Computed values

Within r2SCAN-D4//ωB97X-D3(BJ), the gas-phase ion-pair formation e⁻ + CH2=CF → CF⁺ + CH2⁻ + e⁻ (parent molecule: 1-fluorovinyl radical) (remark: not checked against measurements) is found to have a thermochemical onset at 0 K of 14.27 eV.
Within ωB97M-V//ωB97X-D3(BJ), the gas-phase dissociation AlCl2(OiPr) → AlCl(OiPr) + Cl (remark: not checked against measurements) is found to have a bond dissociation energy at 0 K of 5.12 eV.
Within r2SCAN+rVV10//rev-vdW-DF2, the reaction Co(tmeda)Cl2* → CoCl2* + tmeda* on Si-terminated CoSi2(111) (tmeda: tetramethylethylenediamine) (remark: this method puts whole depositions too far uphill) is found to have a ΔE of reaction with adsorbates at infinite separation of -0.60 eV.
the gas-phase dissociative electron attachment e⁻ + CF2Cl2 → CFCl2⁻ + F was studied in PBE0-D3(BJ)//ωB97X-D3(BJ) (remark: not checked against measurements), where its thermochemical onset at 0 K equals 2.89 eV.
Within transition-state theory on RPBE//r2SCAN+rVV10, the reaction SiH4(g) → SiH3* + H* (dissociative adsorption) at the two atoms of one dimer (bare Si and bare Si) on clean Si0.25Ge0.75(001)-2×1 (2.51 nm² cell) (remark: r2SCAN+rVV10 missed its lab check on barriers; one random arrangement of the alloy) is found to have a common logarithm of the barrier-crossing frequency per free site, in s⁻¹, from the gas at 1 Torr and 300 °C of -1.0, a common logarithm of the barrier-crossing frequency per free site, in s⁻¹, from the gas at 1 Torr and 400 °C of -0.4 and a common logarithm of the barrier-crossing frequency per free site, in s⁻¹, from the gas at 1 Torr and 500 °C of 0.0.
Within HSE06 on r2SCAN geometries, an In atom (bonded to 6 O; to 5 O without the defect; 3.78 Å from the defect) at interstitial H (charge +1; as a hydroxyl; nearest metals In at 2.6 Å, In at 2.6 Å, In at 2.8 Å, In at 2.8 Å and In at 3.5 Å) in amorphous form of In₂O₃ (remark: such values missed their lab check, which had only other elements; a learned potential made the glass) is found to have a ¹¹⁵In NMR quadrupolar coupling parameter C_Q of -343 MHz.
Within optB88-vdW//rev-vdW-DF2, the elementary step *Ti(NH₂)I → *Ti(HI)(NH) on the N/Ti-terminated (100) surface of TiN (remark: this method puts whole depositions too far uphill) is found to have a ΔE of reaction with adsorbates at infinite separation of 2.67 eV.
an isolated pair of neutral Cl and Zr atoms (lowest electronic state found, spin-unrestricted) was studied in scalar-relativistic r2SCAN, where its excess of α over β electrons at an interatomic distance of 0.25 Å equals 1, its excess of α over β electrons at an interatomic distance of 0.3 Å equals 3, its excess of α over β electrons at an interatomic distance of 0.35 Å equals 1, its excess of α over β electrons at an interatomic distance of 0.4 Å equals 1, its excess of α over β electrons at an interatomic distance of 0.45 Å equals 1 and its excess of α over β electrons at an interatomic distance of 0.5 Å equals 1.
Within LAK on r2SCAN geometries, an In atom (neighbours O at 2.03, 2.11, 2.13 and 2.38 Å; nearest metal In at 3.14 Å; 1.42 Å from the defect) with the most spin in its sphere at an O vacancy (charge +1; the missing O was bonded to 3 In and 1 Zn; nearest metals In at 1.4 Å, In at 2.5 Å, In at 2.6 Å, Zn at 2.6 Å and Zn at 3.6 Å) in amorphous In-Ga-Zn-O (In:Ga:Zn = 2:1:1) (remark: not checked against measurements; a learned potential made the glass; it may ionize in a larger cell; the isotropic part lacks core polarization; this form is never the stable one in HSE06) is found to have a ¹¹⁵In hyperfine tensor average (Axx + Ayy + Azz)/3 of 4048 MHz, a smallest-magnitude eigenvalue of the In-115 hyperfine matrix of 3987 MHz, a ¹¹⁵In hyperfine interaction along the principal axis of second-strongest coupling of 3992 MHz and a principal value of A(¹¹⁵In) with the largest magnitude of 4165 MHz.
A gain peak (mostly the Si-H stretch of SiH3 bonded to Si) in the infrared difference spectrum (after less before, reacting groups only, field normal to the surface, 20 cm-1 line width) of the step Si2H6(g) → Si2H5* + H* (at neighbouring atoms of two dimers in one row (bare Ge and bare Ge)) on (2×1) reconstruction of clean Ge(001) (slab model with a cell area of 2.6 nm²) was studied in r2SCAN+rVV10 (remark: not checked against measurements; this method's intensities are noisy on Si and Ge, and weak ones by twofold or more; the product may have lower forms), where its per-cell gain in infrared absorption intensity, given as that of one equally tall line equals 15 km/mol.
O interstitial in an amorphous In-Zn mixed oxide (In:Zn = 1:3 by moles of metal) (at a site where it rests at charge 0 as a peroxide ion, with O bonded to Zn at 1.98 Å, In at 2.18 Å, and O bonded to Zn at 1.94 Å, Zn at 2.08 Å, In at 2.27 Å, Fermi level at the conduction band minimum, against ½O2) was studied in HISS (remark: a learned potential made the glass; not checked against measurements, and a related check on crystals missed; one site in one model), where its ΔEf (charge -2) equals -1.38 eV.
Within BEEF-vdW on rescaled rev-vdW-DF2 geometries, B in place of one Mo atom in the top plane of the stepped Mo(321) surface (remark: the same calculation in rev-vdW-DF2 missed its lab check on pure metals) is found to have an energy change on replacing one molybdenum atom with boron drawn from gaseous BH₃ less 3/2 H₂, the removed atom going to solid molybdenum of -1.39 eV and a segregation energy ΔE_seg referenced to a like site 4.0 Å beneath the surface (negative values favour this site) of -2.52 eV.
The reaction Si-N + NH3 → Si-NH2 + H-N of one molecule with one Si-N bond in silicon-rich amorphous SiN:H containing 13 at.% hydrogen (modeled as Si₅₂N₅₆H₁₆) (lowest value found among bonds of this type) was studied in rev-vdW-DF2 on r2SCAN+rVV10 geometries (remark: the same calculation in r2SCAN+rVV10 missed its lab check on reaction energies; the glass is a bond-switching model), where its reaction energy relative to the gas-phase molecule and the pristine glass (negative = exothermic) equals -0.61 eV.
polar orthorhombic (Pca2_1) ZrO₂, Al on 3.12% of cation sites, Y on 3.12% of cation sites, compensating O vacancies on 1.56% of O sites (unstressed, disorder represented by a single Zr₃₀AlYO₆₃ quasirandom cell) was studied in hybrid DFT (HSE06) (remark: not checked against measurements), where its bulk modulus K (VRH) equals 193 GPa and its polycrystalline shear modulus in the Hill approximation equals 95 GPa.
A Zn atom (bonded to 4 O; 3.31 Å from the defect) at interstitial H (charge +1; as a hydroxyl; nearest metals Ga at 2.3 Å, Ga at 2.4 Å, Zn at 2.6 Å, Zn at 2.6 Å and Ga at 2.9 Å) in amorphous form of InGaZnO₄ was studied in HSE06 on r2SCAN geometries (remark: such values missed their lab check; a learned potential made the glass), where its QCC C_Q for Zn-67 equals -14.0 MHz.
Within ωB97M-V/SMD//B3LYP-D4, the oxidation of GeH(GeH₃)₂–SiH₃ (SiGe model cluster) at the Ge–Si bond by CH3COOOH(aq) (3 additional explicit water molecules, 1 M etchant, single-step oxidation) (remark: this method missed its lab check; ωB97M-V's barriers for Ge and SiGe are far above those from measured etch rates) is found to have an effective activation Gibbs energy at 25 °C (maximum rise above the lowest preceding minimum, reactants included) of 110.3 kJ/mol, a per-bond log10 TST rate (rate in s⁻¹) for 1 M etchant at T = 25 °C of -6.5 and an Eyring log(k2/M⁻¹ s⁻¹) per bond at 25 °C and infinite dilution of -6.5.
a pair of neutral V and Cs atoms in vacuum (lowest electronic state found, relative to the separated-atom limit) was studied in scalar-relativistic Hartree-Fock (remark: not checked against measurements), where its interatomic potential at 2.2 Å equals 3.868 eV, its interatomic potential at 2.4 Å equals 2.504 eV, its interatomic potential at 2.6 Å equals 1.734 eV and its interatomic potential at 2.8 Å equals 1.254 eV.
Within PBEsol + Boltzmann transport with a constant mean free path, TlCu₄S₃ [No. 123] (r²SCAN geometry) (remark: not checked against measurements) is found to have a transverse orbital magnetoresistance Δρ/ρ at Bλ = 100 T nm (averaged over three axes) of 1.7 %, a transverse orbital magnetoresistance Δρ/ρ at Bλ = 1000 T nm (averaged over three axes) of 55 %, an ordinary (orbital) longitudinal magnetoresistance averaged over three axes at a field–mean-free-path product of 100 T nm of 0.76 % and an ordinary (orbital) longitudinal magnetoresistance averaged over three axes at a field–mean-free-path product of 1000 T nm of 16 %.
A Ga atom (bonded to 4 O at 1.82 to 1.88 Å) (the higher in coupling of 2 such) in amorphous In-Ga-Zn oxide (In:Ga:Zn = 2:3:1) (defect-free, quenched sample 1) was studied in HSE06 on r2SCAN geometries (remark: such values missed their lab check; a learned potential made the glass; the sign means little, as η is near 1), where its ⁷¹Ga quadrupole coupling C_Q (eQV_zz/h) equals 15.4 MHz.
a Ga dangling bond back-bonded to three N atoms near the SiO₂/GaN(1-100) interface (0.7 Å into the GaN from interface 1, total charge 0, reaction: Ga• + H2 → Ga-H + H) was studied in RPBE (remark: one path at one site in one model; not checked against measurements), where its energy of the initial state with respect to the neutral dangling bond plus free H₂ equals 0.81 eV and its reaction energy from isolated reactants to isolated products equals 1.58 eV.
Within r2SCAN + Landauer transport, the fcc Rh(111)/bcc Ta(110)/fcc Rh(111) trilayer with a spacer 7 atomic planes thick (layers given from bottom to top, coincidence supercell of 11:9:11 surface cells, strain ≤ 0.4%, close-packed directions rotated by 5° then 5° from one crystal to the next, both leads in the same orientation) (remark: this method missed its lab check on sharp joins of pure metals; an idealized interface; it has moments that may be an artifact) is found to have an area-normalized resistance of 1.58 fΩ m², a mean electron reflectance of 77.7 % and a conductance per area from the Landauer formula of 0.4919 ×10¹⁵ S/m².
An O atom (bonded to 4 Zn at 1.93 to 2.13 Å) in amorphous In-Ga-Zn-O (In:Ga:Zn = 1:1:4) (pristine, quenched model 2) was studied in LAK on r2SCAN geometries (remark: such values missed their lab check; a learned potential made the glass), where its ¹⁷O quadrupolar coupling constant C_Q equals -2.03 MHz.
GaN with 8.33% cation-site Sc doping in the layered-hexagonal (h-BN-type) phase, layers held planar (pinned to the wurtzite polymorph's (0001) surface mesh, biaxial in-plane strain of -2%, cation disorder from a single Ga₄₄Sc₄N₄₈ SQS) was studied in r2SCAN+rVV10, where its average volume per cation equals 23.18 Å³, its ratio of the c to the a lattice parameter equals 1.727 and its in-plane film stress, averaged over the two in-plane directions (tensile > 0) equals -24.1 GPa.
Within LAK + Landauer transport, Zn substituting for Al at the Σ5 (210)[001] symmetric tilt grain boundary in L12 Al3Sc (0.89 solute atoms per nm²) (remark: the same calculation in r2SCAN missed its lab check on pure metals' clean boundaries; may not be converged) is found to have a change in specific resistance relative to the clean grain boundary of 0.14 fΩ m², an area-normalized resistance of 1.70 fΩ m², a mean electron reflectance of 49.5 % and a conductance per area from the Landauer formula of 0.2902 ×10¹⁵ S/m².
Within r2SCAN+rVV10 on rescaled rev-vdW-DF2 geometries, the Cu(100) slab with a single Ag-for-Cu substitution at 1.8 Å depth (remark: the same calculation in rev-vdW-DF2 missed its lab check on pure metals) is found to have a reaction energy ΔE for host + Ag(s) → Ag-substituted host + Cu(s) of 0.57 eV and a segregation energy ΔE_seg referenced to a like site 5.4 Å beneath the surface (negative values favour this site) of 0.05 eV.
Within DFT (r2SCAN), Hf₀.₅Zr₀.₅O₂ (polar orthorhombic Pca2₁) doped with In on 18.8% of the cation sublattice and charge-balanced by vacancies on 4.69% of O sites (unstressed, disorder represented by a single Hf₁₃Zr₁₃In₆O₆₁ quasirandom cell) (remark: not checked against measurements; the polar phase is strongly distorted; a more distorted form of the stress-free polar phase is lower) is found to have a bulk modulus K (VRH) of 201 GPa and a polycrystalline shear modulus in the Hill approximation of 83 GPa.
Within DFT (r2SCAN), Ba2NiSi3 [P-62m] (r2SCAN structure) is found to have a product of bulk resistivity and electron mean free path for current along a, with constant mean free path of 75.9 ×10⁻¹⁶ Ω m², a c-axis ρ₀λ figure of merit in the constant-mean-free-path approximation of 13.4 ×10⁻¹⁶ Ω m² and a constant-mean-free-path ρλ (harmonic mean over the three principal axes) of 29.7 ×10⁻¹⁶ Ω m².
Within DFT (PBEsol), anatase-phase TiO₂ ((100) film at +1% biaxial strain, space group Imma, the ideal anatase cell's axes) (remark: not checked against measurements) is found to have a unit cell parameter a of 3.737 angstrom, a lattice constant b of 3.807 angstrom, a c-axis lattice constant of 9.648 angstrom and a unit-cell volume per formula unit (V/Z) of 34.32 Å³.
Interstitial Ta in zincblende carborundum (BTE-RTA, T = 300 K, q = +3, n_def = 1e20 cm⁻³, carrier-phonon scattering not included) was studied in HSE06 (partly with r2SCAN force constants) + T-matrix and Boltzmann transport (remark: the same calculation in r2SCAN missed its lab check on dopants that give free carriers; the defect's scattering is probably a little low; may not be converged in the phonon mesh; from a small supercell, whose images affect the defect strongly; rough, as a distortion around the defect is nearly unstable), where its frequency below which phonons carry 50% of the heat equals 2.1 THz and its MFP at the 50% point of the phonon thermal conductivity accumulation function equals 290 nm.
An As-vacancy complex in carbon (C) [No. 227] (charge +1, spin 1, about D3d symmetry, nucleus: C with 4 C at 1.53 to 1.55 Å, 2.44 Å from the atom with the most spin, mean of 12 alike) was studied in r2SCAN on HSE06 geometries (remark: in a test radical the isotropic part was over 25% off the all-electron value), where its ¹³C isotropic hyperfine parameter a_iso equals 3.88 MHz and its axial component b of the carbon-13 hyperfine tensor (A∥ = a + 2b) equals 1.41 MHz.
Br at the Se position in 2H-molybdenum(IV) selenide was studied in DD-RSH-CAM, where its d_min(Br–Mo), q = 0 equals 2.57 angstrom, its distance of the Br atom from the lattice site, charge 0 equals 0.08 angstrom, its d_min(Br–Mo), q = -1 equals 2.66 angstrom and its distance of the Br atom from the lattice site, charge -1 equals 0.14 angstrom.
Within PBE0-D3(BJ), gaseous CH3NC(CH3)NCO is found to have a dipole moment μ of 0.52 D, a HOMO energy of -7.72 eV, a computed ε_LUMO − ε_HOMO of 7.17 eV, a ZPE of 264.4 kJ/mol and a S°(298 K) of 359 J/(mol K).